* amorphous In-Zn oxide (In:Zn = 1:1), In atom (bonded to 5 O at 2.08 to 2.23 Å), defect-free, quenched sample 5: r2SCAN with semicore states (remark: such values missed their lab check, which had only other elements; a learned potential made the glass; the sign means little, as η is near 1) quadrupole coupling C_Q of ¹¹⁵In 110 MHz